Simulation summary

Within r²SCAN, with independent particles, Al$_{2}$Y$_{2}$LiO$_{5}$S$_{2}$ (Immm, No. 71) is found to have a thin-film extinction coefficient (k) at λ = 193 nm of 1.26, a 193 nm refractive index (RI) of the film of 2.50 and a film thickness required to reach an optical density of 3 at 193 nm of 82 nm.
Within r2SCAN, Al2Sn2S5 (Pna21) is found to have a phonon thermal conductivity κ$_{ph}$ in the direction where it is highest, from the Boltzmann equation with r2SCAN at 300 K of 1.70 W m-1 K-1.
Within r2SCAN, ordered ZnTe$_{0.5}$S$_{0.5}$ (Cm, No. 8) is found to have a calculated direct gap E$_{g}$^dir of 1.62 eV.
Within r²SCAN+rVV10, a (116)-oriented In$_{3}$Rh$_{4}$Sc surface (I4/mmm, No. 139) is found to have a surface energy of 1.85 J m-2.
Within r²SCAN+rVV10, HgAgSbSe$_{2}$ (P2$_{1}$/m, No. 11) is found to have a magnetic moment of 0.00 Bohr magnetons per atom.
Within r2SCAN, a (120)-oriented ordered Cd$_{0.2}$Zn$_{0.8}$Se surface (I$\bar{4}$, No. 82) is found to have a valence band maximum below the vacuum level of 5.96 eV.
Ga$_{6}$MnNd$_{2}$ (Fm$\bar{3}$m, No. 225) was studied in r2SCAN (remark: 4f moments left out), where its maximum on-site magnetic moment equals 3.18 μ_B, its spontaneous magnetization equals 0.18 T, its magnitude of the spin polarisation of the Fermi-level density of states equals 3 % and its lowest energy among non-FM spin configurations, referenced to FM equals 13 meV per magnetic atom.
Within r²SCAN+rVV10, RbSeO$_{2}$F (P2$_{1}$/m, No. 11) is found to have a ΔE$_{f}$ of -1.69 eV per atom.
Within r2SCAN, TiIn (P4/mmm) is found to have a calculated density of 6.98 g/cm³, an energy relative to competing phases of -25 meV atom⁻¹, an E$_{coh}$ per atom of 3.80 eV per atom and a DOS at E$_{F}$ of 0.38 per eV per atom.
Within Meep, on PBEsol, Zr$_{2}$CS MAX phase (gap: HSE06, wavelength: 365, period: 100, width: 30, height: 150) is found to have a WGP extinction ratio at 365 nm of 22.2 dB and a WGP transmission T (λ = 365 nm) of 66 %.
Within r2SCAN, ZnSc$_{2}$Y (Pnma, No. 62) is found to have a ΔE$_{f}$ of -0.16 eV per atom.
Within r2SCAN, VCrC (P21212) is found to have a ΔE$_{f}$ of -0.28 eV per atom.
Within HSE06, GaMgAgTe$_{3}$ (Cm, No. 8) is found to have a calculated direct gap E$_{g}$^dir of 1.05 eV.
ordered Mg$_{0.25}$Hg$_{0.25}$Cd$_{0.5}$Se (I$\bar{4}$2m, No. 121) was studied in TASK, where its calculated energy difference ΔE$_{g}$ between the smallest direct and fundamental band gaps in TASK equals 0.00 eV.
Within r2SCAN, Li$_{2}$CN$_{2}$ (I4/mmm, No. 139) is found to have a calculated density of 1.54 g/cm³, an energy relative to competing phases of -366 meV atom⁻¹ and an E$_{coh}$ per atom of 4.83 eV per atom. Experimentally, it has a density of 1.51 g/cm³ (tetragonal).
Within r2SCAN, Zr$_{4}$AlN$_{3}$ (P6$_{3}$/mmc, No. 194) is found to have an E$_{p}$,mid/E$_{p}$,max of the three principal plasma energies of 0.95, a solar absorptance α$_{s}$ (flat surface) of 37 %, a visible light transmission (VLT) at 10 nm film thickness of 20 %, a localised surface plasmon Q factor (−ε$_{1}$/ε$_{2}$) for 633 nm light of 0.19, a R(633 nm) of 63 % and a difference in %R between polarizations (λ = 633 nm) of 4 points.
InBiBa$_{2}$Se$_{5}$ (Cmc2$_{1}$, No. 36) was studied in r²SCAN+rVV10 (remark: without LO-TO splitting), where its highest phonon wavenumber at q = 0 (without LO–TO splitting) equals 237 cm⁻¹.
Within r2SCAN, a (21$\bar{3}$2)-oriented Fe$_{3}$ZrSi$_{2}$ surface (P6/mmm, No. 191) is found to have a surface energy of 2.29 J m-2.
Within r²SCAN+rVV10, K2TiTeS2 (No. 63) is found to have a ΔE$_{f}$ of -1.47 eV per atom.
Pd$_{3}$Se$_{2}$ (R32, No. 155) was studied in r2SCAN, where its ΔE$_{f}$ equals -0.31 eV per atom.
Within r²SCAN+U, Cr$_{2}$RaO$_{6}$ (Cmcm, No. 63) is found to have a ΔE$_{f}$ of -2.26 eV per atom.
Within Boltzmann equation in r²SCAN, with Si's mass set to 72.6, chalcopyrite BeSiAs$_{2}$ (temperature: 300, mass of: Si, mass: 72.6) is found to have a relative coherence contribution to the lattice thermal conductivity at 300 K (BTE, r2SCAN, one element's mass changed) of 0.29 %, a relative weight of four-phonon processes in the scattering of heat-conducting phonons at 300 K after changing the mass of one atomic species (r2SCAN Boltzmann transport) of 5.7 %, a phonon mean free path at 50% cumulative lattice thermal conductivity at 300 K (BTE, r2SCAN, one element's mass changed) of 490.4 nm, a κ$_{ph}$,a (300 K, r2SCAN BTE, modified mass for one atomic species) of 59.05 W m-1 K-1, a b-axis lattice thermal conductivity at 300 K (BTE, r2SCAN) with the atomic mass of one element changed of 59.05 W m-1 K-1 and a c-axis lattice thermal conductivity at 300 K from the Boltzmann transport equation in r2SCAN with the atomic mass of one element altered of 57.59 W m-1 K-1.
Within HSE06, YBe$_{2}$B$_{5}$O$_{11}$ (Pna2$_{1}$, No. 33) is found to have a calculated direct gap E$_{g}$^dir of 7.26 eV and a calculated electronic band gap E$_{g}$ with SOC included of 7.25 eV.
Within r2SCAN, a (010)-oriented Sc$_{5}$Se$_{5}$S surface (C2/m, No. 12) is found to have a surface energy of 0.45 J m-2.
Mo$_{2}$AlLiO$_{8}$ (P$\bar{1}$, No. 2) was studied in HSE06, where its ΔE$_{f}$ equals -2.26 eV per atom.
CoSrBaN$_{2}$ (C2/m, No. 12) was studied in r2SCAN (remark: without scattering by spins), where its κ$_{lat}$ along the a axis at 300 K from the phonon Boltzmann equation in r2SCAN equals 2.96 W m-1 K-1, its r2SCAN lattice thermal conductivity κ$_{L}$ in the b direction at 300 K from the phonon Boltzmann equation equals 4.00 W m-1 K-1, its lattice contribution to the c-axis thermal conductivity at 300 K from Boltzmann transport theory at the r2SCAN level equals 3.26 W m-1 K-1, its average LTC at 300 K excluding isotope scattering, from r2SCAN Boltzmann transport calculations equals 3.83 W m-1 K-1 and its phonon thermal conductivity κ$_{ph}$ in the direction where it is highest, from the Boltzmann equation with r2SCAN at 300 K equals 4.72 W m-1 K-1.
fluorite HfO$_{2}$ was studied in HSE06, where its calculated bandgap energy equals 5.41 eV. As measured, HfO2 (phase not stated) has a band gap of 5.8 eV (approximate).
Within r2SCAN, a (110)-oriented AlNaSe$_{2}$ surface (I4/mcm, No. 140) is found to have a valence band maximum below the vacuum level of 4.40 eV.
Within perturbation theory (r²SCAN), Ag2PdO2 (Immm) is found to have an ε$_{∞}$ (AMSET input) of 9.8.
Fe7Ti5O18 (P1) was studied in HSE06, on the structure from r²SCAN+U, of the electrons alone, at long wavelengths, where its Δn equals 0.250 and its refr. index equals 2.396.
PtMnSb$_{6}$ (C2/m, No. 12) was studied in r²SCAN+DMFT at 600 K with a fixed double counting, paramagnetic, with an assumed rate for phonons, where its paramagnetic-state electrical resistivity at 600 K from dynamical mean-field theory equals 351 micro-ohm cm.
VTiP (Pnma, No. 62) was studied in r2SCAN, where its phonon-limited resistivity at 300 K along the most conductive direction (r2SCAN, with any spin-orbit correction) equals 30.33 micro-ohm cm.